In-Ga-O in the amorphous phase (In:Ga at. ratio 3:1), Ga atom (with a share of the trapped electrons; neighbours O at 1.86, 1.91 and 2.00 Å; nearest metal In at 2.85 Å; 3.43 Å from the defect) at an O vacancy holding one H (charge -1; as H on metal; the missing O was bonded to 2 In and 2 Ga; nearest metals Ga at 1.8 Å, In at 2.3 Å, In at 2.6 Å, Ga at 3.4 Å and Ga at 3.5 Å) by r2SCAN ΔSCF (remark: not checked against measurements; a learned potential made the glass; the structure isn't a minimum in HSE06; it may ionize in a larger cell; metals trap two of the electrons, and in HSE06 such forms are almost never as stable as charge +1; includes a lasting rearrangement of the glass; without the cell's charged background, about 0.2 eV higher per unit of positive charge) → core-level Ga 2p binding-energy shift (relative to its element's mean in the defect-free film) -0.77 eV
4H-SiC, B_C–Ga_Si complex, 4H polytype, charge 0, on the C site with 4 Si at 1.89 Å and the Si site with 4 C at 1.89 to 1.90 Å, atom: Ga with 3 C at 1.96 Å and 1 B at 2.30 Å, part of the defect by r2SCAN ΔSCF (remark: such values missed their lab check, which had only other elements) → core-level Ga 2p binding-energy shift (relative to Ga on Si's site at charge -1) 1.04 eV, initial-state part of the Ga 2p shift (relative to Ga on Si's site at charge -1) 1.28 eV, final-state (screening) part of the Ga 2p shift (relative to Ga on Si's site at charge -1) -0.24 eV
Ga-Zn-O in the amorphous phase (Ga:Zn at. ratio 1:2), nearest metal to an H on metal at an O vacancy holding one H (charge +1) by HSE06 ΔSCF on r2SCAN geometries (remark: not checked against measurements; a learned potential made the glass; without the cell's charged background, about 0.2 eV higher per unit of positive charge; some sites include a lasting rearrangement of the glass) → core-level Ga 2p binding-energy shift (relative to its element's mean in the defect-free film, mean over 16 sites where that is Ga) 0.27 eV, core-level Ga 2p binding-energy shift (relative to its element's mean in the defect-free film, lowest of 16 sites where that is Ga) -0.12 eV, core-level Ga 2p binding-energy shift (relative to its element's mean in the defect-free film, highest of 16 sites where that is Ga) 0.70 eV, core-level Ga 2p binding-energy shift (relative to its element's mean in the defect-free film, mean over the 13 sites where it's bonded to 3 O and 1 H) 0.27 eV, core-level Ga 2p binding-energy shift (relative to its element's mean in the defect-free film, mean over the 3 sites where it's bonded to 4 O and 1 H) 0.25 eV, core-level Zn 2p binding-energy shift (relative to its element's mean in the defect-free film, mean over 5 sites where that is Zn) 0.27 eV
a-InGaZnO4 (cooling rate 3 K/ps), Ga atom (neighbours O at 1.82, 1.83, 1.88 and 1.96 Å; nearest metal Zn at 2.91 Å; 2.09 Å from the defect) at an O vacancy (charge +2; the missing O was bonded to 2 In and 1 Ga; nearest metals In at 2.0 Å, Ga at 2.1 Å, Ga at 2.5 Å, In at 2.7 Å and Ga at 3.3 Å) by LAK ΔSCF on r2SCAN geometries (remark: not checked against measurements; a learned potential made the glass; without the cell's charged background, about 0.2 eV higher per unit of positive charge) → core-level Ga 2p binding-energy shift (relative to its element's mean in the defect-free film) 0.13 eV